Calculated properties

r2SCAN on HSE06 geometries predicts that a nearest-neighbor F(O)–Al(Ge) pair in α-quartz germania (charge +1, spin 1/2, about C1 symmetry, nucleus: Ge with 4 O at 1.72 to 1.84 Å, 1.84 Å from the atom with the most spin) (remark: HSE06, which gave the structure, may spread the hole too far; the isotropic part lacks core polarization) has an isotropic ⁷³Ge hyperfine constant of 11.2 MHz and a b(⁷³Ge) (hyperfine tensor with A∥ = a + 2b) of 0.35 MHz.